With r²SCAN, we obtain for a (11-20)-oriented VMnFe4Si2 surface [R-3m, No. 166] a work function Φ of 4.73 eV.
Calculations on a (111)-oriented Pd5GaP surface [P4/mmm, No. 123] with r²SCAN yield a work function Φ of 4.81 eV.
Calculations on a (131)-oriented Sc6O5 surface [C2/m, No. 12] with r2SCAN+rVV10 yield a work function Φ of 2.50 eV.
Calculations on a (112)-oriented YPd8Au2 surface [C2/m, No. 12] with r²SCAN yield a work function Φ of 4.76 eV.
Calculations on the (100) surface of ThGe [Fm-3m] with r²SCAN yield a work function Φ of 3.89 eV.
With r²SCAN, we obtain for a (110)-oriented V6IrGa surface [Pm-3, No. 200] a work function Φ of 4.09 eV.
With r²SCAN, we obtain for the (201) surface of Hf3Si [P42/n] a work function Φ of 3.65 eV.
With r²SCAN, we obtain for a (111)-oriented epsilon-dititanium nitride surface a work function Φ of 4.17 eV.